Computed values

[r2SCAN on r2SCAN+rVV10 geometries] adsorbate-free cubic-phase TaN(100) with structural distortion, O atom (bonded to H and C, and to Ta of the surface) of intact adsorbed iPrOH, surface coverage 0.65 nm⁻² (remark: the thin slab distorts; the surface is metastable, as it has a lower form): O Bader charge (ground state) = -1.25 e, final-state partial charge on O from Bader analysis, including the charge of the core hole = -0.81 e, adsorbate Bader electron gain in the core-hole state (overstates charge transfer) = 0.42
[CCSD(T)//ωB97X-D3(BJ)] gas-phase dissociative ionization e⁻ + SnMe2(OH)2 → SnMe(OH)2⁺ + CH3 + 2 e⁻ (remark: not checked against measurements): thermochemical threshold at 0 K = 10.16 eV
[r2SCAN+rVV10] periodic bulk crystal of LaF3 (P-3c1), etch reaction LaF3(s) + Hacac(g) → LaF2(acac)(g) + HF(g): energy of the overall reaction per atom removed = 4.16 eV
[CCSD(T)//ωB97X-D3(BJ)] gas-phase dissociative electron attachment e⁻ + MoO2(OMe) → MoO2 + OCH3⁻ (remark: not checked against measurements; some of this molecule's thresholds have a large triples correction): thermochemical threshold at 0 K = 3.01 eV
[RPBE//rev-vdW-DF2] CHCHCHCHCH/Rh(111) (remark: the same calculation in rev-vdW-DF2 missed its lab check): ΔEf [CH4(g)/H2(g) reference] = 6.01 eV
[PBE0-D3(BJ)/SMD//B3LYP-D4 with no outer waters] aqueous ligand exchange reaction [Sn(OH)6]²⁻ + HF → [SnF(OH)5]²⁻ + H2O (remark: not checked against measurements, and ωB97M-V/SMD's mean absolute error on binding constants is 8.1 log units): log K at 25 °C = 11.1
[ωB97M-V/SMD//B3LYP-D4] second transition state in the aqueous cleavage of the Ge-Ge bond of GeF3-GeH3 (a cluster model of germanium) by water, 3 further explicit waters, in pure water, associative path; at this point: Ge-O forms: Ge-Ge WBO (bond to leaving group) = 0.90, partial charge on the central Ge from IAO population analysis = 1.43 e, intrinsic atomic orbital (IAO) charge of the departing germanium = 0.32 e, Wiberg bond order of the Ge–O bond being formed = 0.15
[r2SCAN+rVV10] bilayer of α-In2Se3-type Ga2Se3 (fourfold side up) on α-In2Se3-type Ga2Se3 (fourfold side down) in AbBcA CaBbC stacking, stacking listed bottom to top, anions in uppercase (remark: not checked against measurements; rough, as the fitted sliding curve is poor): interlayer shear mode of rigid layers = 11.4 1/cm
[harmonic transition-state theory on RPBE//rev-vdW-DF2] elementary step *SiClN(C(CH3)(NCH3))(CH3) → *SiN(C(CH3)(NCH3))(CH3) + *Cl over CoSi2(111) (Si-terminated): lg(k_fwd/s⁻¹) at 200 °C = -0.1, lg(k_fwd/s⁻¹) at 300 °C = 2.2, lg(k_fwd/s⁻¹) at 400 °C = 3.8, base-10 logarithm of the per-site reverse rate constant in s⁻¹ at 300 °C and unit coverages = -0.4
[DFT (PBEsol)] Si-doped polar orthorhombic (Pca2_1) HfO2 with Si on 3.12% of the cation sites and uncompensated vacancies on 1.56% of the O sites, no applied stress, one quasirandom Hf31SiO63 supercell, single-domain homogeneous reversal by way of the T phase (P4_2/nmc) (remark: the same calculation in r2SCAN+rVV10 missed its lab check; real films switch at far lower fields): intrinsic switching field from the maximum slope of the energy path, forward = 15.1 MV/cm, Ec,int from the path's maximum slope, backward direction = 12.2 MV/cm
[r2SCAN-D4//ωB97X-D3(BJ)] gas-phase ion-pair formation e⁻ + Ir(EtCp)(CO)2 → Ir(EtCp)(CO)⁻ + CO⁺ + e⁻ (remark: not checked against measurements): thermochemical threshold at 0 K = 15.35 eV
[LAK on r2SCAN geometries] amorphous ternary oxide containing indium and gallium in a mole ratio of 1 to 5, Ga atom (bonded to 4 O; to 5 O without the defect; 2.08 Å from the defect) at an O vacancy holding one H (charge -1; as H on metal; the missing O was bonded to 3 Ga; nearest metals Ga at 1.6 Å, In at 1.8 Å, Ga at 2.1 Å, Ga at 3.1 Å and Ga at 3.4 Å) (remark: such values missed their lab check; a learned potential made the glass; metals trap two of the electrons, and in HSE06 such forms are almost never as stable as charge +1): gallium-71 quadrupolar coupling C_Q = -14.0 MHz
[r2SCAN+SOC + Boltzmann transport with a constant mean free path] Pt3Sb (No. 139), geometry optimized at the r²SCAN level (remark: the same calculation in r2SCAN missed its lab check; so anisotropic that a polycrystal's value can lie far from the mean): apparent carrier concentration from the magnitude of the mean Hall coefficient at 295 K = 0.835 ×10²² cm⁻³, Hall mobility at 295 K normalized to a 1 nm mean free path = 1.29 cm²/(V s)
[rev-vdW-DF2] MoO2I2(a) → MoO2I(a) + I(a) on the Mo(110) surface with a preadsorbed boron density of 23.2 atoms/nm², surface cell area 1.12 nm² (remark: this method missed its lab check on clean surfaces' barriers; the path may rise further; only an estimate, as no saddle converged): Ea from the adsorbed reactant = 0.12 eV, transition-state level on the energy profile, with the gas-phase reactant as zero = -1.48 eV
[transition-state theory on r2SCAN+rVV10] bare TiN(100), reaction MoO2Cl2 → MoO2Cl* + Cl* at a full inhibitor layer of butyltrihydroxysilane (bound by Si(nBu)(OH)3 → SiC4H11O3* + ½ H2; 5.6 per nm²), less one molecule per cell,, 1.78 nm² cell, gas at 10 Pa (remark: not checked against measurements; from a constrained structure, not a true saddle; with estimated vibrations): log10 of the pre-exponential factor for the reaction from the adsorbed state in s⁻¹ at 400 °C = 13.2, log10 of the forward rate constant from the adsorbed state (s⁻¹) at 400 °C = 6.0
[DFT (PBEsol)] Y/F co-doped BaTiO3 perovskite (1 Y replacing Ti and 1 F replacing O per 8 f.u.), lowest-energy configuration found, zero stress, space group P1, pseudocubic axes with a ≤ b ≤ c (remark: the same calculation in PBEsol on the r2SCAN+rVV10 structure missed its lab check): optical dielectric constant ε_opt (E ∥ a) = 5.43, ε∞ along b = 5.37, high-frequency dielectric constant along c = 5.24
[r2SCAN-D4//ωB97X-D3(BJ)] gaseous MoO2(NEtMe)⁻, singlet, anion of: (ethylmethylamido)dioxomolybdenum: singlet–triplet electronic energy gap (ET − ES) = 0.30 eV
[r2SCAN-D4/SMD//B3LYP-D4 with 12 explicit outer waters] the aqueous equilibrium [Fe(H2O)6]²⁺ + C3H4N2 ⇌ [Fe(C3H4N2)(H2O)5]²⁺ + H2O, ligand, in any protonation state: imidazole (remark: the same calculation in ωB97M-V/SMD missed its lab check; the method's mean absolute error on like measurements is 1.9 log units): base-10 logarithm of the binding constant K at 25 °C = 4.5
[optB88-vdW//r2SCAN+rVV10] hydroxylated monoclinic ZrO2 (-111) surface with a bridging OH density of 4.5 nm⁻², reaction O-H* + Mo(NtBu)2(NMe2)2 → O-Mo(NtBu)(NHtBu)(NMe2)2* (Mo(NtBu)2(NMe2)2 = bis(tert-butylimido)bis(dimethylamido)molybdenum), 1.33 nm² supercell (remark: not checked against measurements; the product is barely a minimum): E(adsorbed products) − E(separated reactants) = -1.82 eV
[ωB97M-V/C-PCM//B3LYP-D4 with no outer waters] binding of F⁻ to [CoF4(H2O)2]⁻ in water to give [CoF5(H2O)]²⁻ and H2O (remark: the same calculation in ωB97M-V/SMD missed its lab check; a species may have a lower form): base-10 logarithm of the binding constant K at 25 °C = 7.8
[r2SCAN+rVV10] one Na atom on free-standing graphene with a four-atom hole (one C and its three neighbours), at the transition state for passing through: out-of-plane distance from the center plane of the sheet = 0.00 angstrom, Bader charge of Na = 0.87 e, atomic moment of sodium by Hirshfeld analysis = 0.00 μ_B, total magnetisation = 0 μ_B, shortest Na-C distance = 2.31 angstrom, sheet deformation energy = 0.17 eV
[r2SCAN+rVV10] (101) surface of α-cristobalite SiO2 with a single-silanol density of 4.9 nm⁻², C atom (in C4H10AlO4; bonded to 3 H and C; one of 2 alike) of the adsorbed product of the step O-AlMe(OiPr)* + O3 → O-Al(OiPr)(CH2-OOOH)* (earlier: AlMe2(OiPr) monomer binds at O-H and loses Me as CH4), surface coverage 0.61 nm⁻² (remark: the product may have lower forms): internuclear distance of the carbon-hydrogen bond = 1.09 angstrom, C–C bond length = 1.52 angstrom, height along the surface normal, measured from the adsorbate-free slab's topmost heavy atom = 1.5 angstrom
[harmonic transition-state theory on rev-vdW-DF2] the reaction Mo(NH2)I3* → Mo(NH)I3* + H* on Mo/N-terminated β-Mo2N(001) (remark: this method missed its lab check on barriers; the program warned about an electronic state): base-10 logarithm of the per-site reverse rate constant in s⁻¹ at 300 °C and unit coverages = 1.9
[transition-state theory on rev-vdW-DF2//r2SCAN+rVV10 (no better than guessing on published processes)] bare TiN(100) versus amorphous Si3N4 with 4.3 NH2 and 4.3 NH per nm², initial uptake of (1-ethyl-1,4-cyclohexadiene)(ethylbenzene)ruthenium after the inhibitor pyridine (100 Pa; a layer with a one-molecule gap in each cell wherever it stays), precursor at 10 Pa (remark: this method missed its lab check on sticking probabilities; first steps on ideal surfaces, not a film's selectivity; one patch of a glass that a learned potential made; the limits are for a further step that takes 1 s or no time; the slab has a lower form; this approach missed its lab check on selectivity; uptake on Si3N4 is rough; uptake on TiN(100) may be too low): lower limit of log10(uptake rate on TiN(100) / uptake rate on Si3N4) at 150 °C = -38.8, lower limit of log10(uptake rate on TiN(100) / uptake rate on Si3N4) at 250 °C = -31.1, lower limit of log10(uptake rate on TiN(100) / uptake rate on Si3N4) at 350 °C = -25.9, log10 of the TiN(100)/Si3N4 uptake rate ratio, upper limit, at 150 °C = -32.7, log10 of the TiN(100)/Si3N4 uptake rate ratio, upper limit, at 250 °C = -26.9, log10 of the TiN(100)/Si3N4 uptake rate ratio, upper limit, at 350 °C = -23.0
[r2SCAN meta-GGA] a-InGaZnO4 (low density, 5.53 g/cc), O atom (bonded to 2 In and 1 Ga; 3.54 Å from the defect) at interstitial H (charge +1; as a hydroxyl; nearest metals Ga at 2.5 Å, In at 2.7 Å, In at 2.7 Å, In at 2.8 Å and Zn at 3.1 Å) (remark: such values missed their lab check; a learned potential made the glass): ¹⁷O NMR quadrupolar coupling parameter C_Q = 5.50 MHz, electric field gradient asymmetry parameter = 0.45
[LC-ωPBE] dangling bond on a Si atom with two Si-Ge bonds and one Si-O bond near the interface of a HfO2/SiO2 gate stack on Si0.75Ge0.25(001) pseudomorphically strained to Si, 0.4 Å into the Si0.75Ge0.25 from interface 4, the lower (001) face of Si0.75Ge0.25 against SiO2, total charge 0, reaction: Si• + H2O → Si-OH + H (remark: one path at one site in one model; the molecule starts bonded to another atom; the released atom ends up bonded, not free; more than one step, with one saddle converged; not checked against measurements): Ea,fwd = 1.92 eV
[ωB97M-V//ωB97X-D3(BJ)] NCO⁻ + WF5 fragmentation channel in DEA to gaseous WF5(NCO) (remark: not checked against measurements): thermochemical threshold at 0 K = 0.06 eV
[DD-PBE0 on r2SCAN geometries] an extra Bi atom in amorphous Si3N4, mean over cells' lowest sites (remark: not checked against measurements; a learned potential made the glass; the guest binds to a flaw of the glass in some cells): (3+/2+) triple donor level above the valence band = 1.86 eV, (2+/+) double donor level above the valence band = 2.08 eV, (+/−) transition level above the valence band = 2.88 eV
[TASK] Ga vacancy near the interface of Al2O3 on GaN(0001), 3.4-Å depth in GaN relative to interface 1, (0001) (Ga-polar) GaN face adjoining Al2O3, bonded to 4 N atoms (remark: one site in one model; a metastable level in HSE06; not converged with the cell's size; the same calculation in HSE06 missed its lab check): defect transition level (-2/-3) above EV of GaN = 1.14 eV
[transition-state theory on rev-vdW-DF2//r2SCAN+rVV10 (no better than guessing on published processes)] bare Ru(0001) vs. methylated amorphous SiO2 standing in for SiOCH, σ(Si-CH3) = 2.8 nm⁻², σ(OH) = 1.4 nm⁻², initial uptake of tricarbonyl(2,3-dimethylbutadiene)ruthenium after the inhibitor (dimethylamino)trimethylsilane (100 Pa; a layer with a one-molecule gap in each cell wherever it stays, which leaves SiOCH with none), precursor gas at 10 Pa (remark: this method missed its lab check on sticking probabilities; first steps on ideal surfaces, not a film's selectivity; one patch of a glass that a learned potential made; the slab may have a lower form; this approach missed its lab check on selectivity; uptake on Ru(0001) may be too high; uptake on SiOCH may be too low): decadic logarithm of the uptake rate ratio r(Ru(0001))/r(SiOCH) at 150 °C = 14.3
[rev-vdW-DF2] cyclo[CH2CH2CHCHCH]* → CpH* + H* on Cu(111): length of the breaking C-H bond in the transition state = 1.59 angstrom, abs(ν_imag) at the TS, rigid slab = 965 1/cm, q_ads(TS), net Bader charge = -0.21 e, ZPVE correction to the forward barrier height = -0.17 eV
[r2SCAN+rVV10] substrate-free HfO2 film with a thickness of 6 cation layers, cut parallel to the (001) plane of the polar Pca21 crystal, polarization axis c, 1×2 in-plane supercell with 2 OH⁻ bound to the positively poled face and 2 H⁺ to the negatively poled face, 1 Si replacing Hf per 52 Å² in the latter's outermost cation layer (remark: not checked against measurements; includes a lasting rearrangement of the host): average ECN of Si = 4.0, mean Si–ligand bond length = 1.635 angstrom, mean Bader charge qB of silicon = 3.22 e, average change in the vectors between bonded atoms far from any dopant = 0.01 angstrom